First-principles data

DFT (PBEsol) predicts that triclinic CuTaVO$_6$ (space group No. 1) (remark: not the ground state; doubtful) has a net magnetic moment μ of 0.1 μ_B/atom. DFT (PBEsol) gives the monoclinic CrAs$_2$ (100) surface (space group No. 12) (thickness t = 7.6 Å) a net magnetic moment μ of 0.3 μ_B/atom. DFT (PBEsol) gives orthorhombic Co$_2$RuNiCu$_3$ (space group No. 42) a net magnetic moment μ of 0.3 μ_B/atom. r2SCAN+SOC predicts that an atomically thin sheet of I6 Na2 U1 (space group R$\bar{3}$) (layer number N = 1) has a net magnetic moment μ of 0.2 μ_B/atom. DFT (PBEsol) predicts that cubic Am$_4$As$_3$P (space group No. 221) has a net magnetic moment μ of 3.0 μ_B/atom. DFT (PBEsol) gives the trigonal CoSb$_2$O$_6$ (11-20) surface (space group No. 162) (thickness t = 10.4 Å) (remark: not the ground state) a net magnetic moment μ of 0.3 μ_B/atom. rMS-RPBEl gives a film, in (100) orientation, of ZrRu$_2$Si$_2$ (around 8 Å in thickness, indices relative to the ordered structure's axes, outermost Ru exchanged for Pd) a net magnetic moment μ of 0.1 μ_B/atom. HISS gives tetragonal Co$_3$Pd (space group No. 139) a net magnetic moment μ of 1.5 μ_B/atom. r2SCAN meta-GGA predicts that the (100) surface of CoPtCu2 (space group I4/mmm) (7.3 Å film) has a net magnetic moment μ of 0.6 μ_B/atom. r2SCAN meta-GGA predicts that the rhombohedral Co$_4$Pt$_2$Cu (11-20) surface (space group No. 166) (thickness t = 6.5 Å) has a net magnetic moment μ of 1.2 μ_B/atom. PBEsol+SOC gives the (001) surface of Co6Cu (space group C2/m) (7.3 Å film) a net magnetic moment μ of 1.5 μ_B/atom. optPBE-vdW gives AgMnSe2 (space group R3m) (remark: not the ground state) a net magnetic moment μ of 0.9 μ_B/atom. r2SCAN meta-GGA gives the tetragonal CrRu$_5$Si$_4$ (101) surface (space group No. 123) (thickness t = 8.5 Å) (remark: not the ground state; doubtful) a net magnetic moment μ of 0.2 μ_B/atom. DFT (PBEsol) predicts that the monoclinic MnAu$_8$Cu$_2$ (110) surface (space group No. 12) (thickness t = 7.7 Å) has a net magnetic moment μ of 0.4 μ_B/atom. HSE06 hybrid DFT predicts that hexagonal MnCo$_3$Ni$_3$ (space group No. 176) has a net magnetic moment μ of 1.7 μ_B/atom. HSE06 hybrid DFT gives tetragonal KNa$_2$NiO$_2$ (space group No. 139) a net magnetic moment μ of 0.2 μ_B/atom.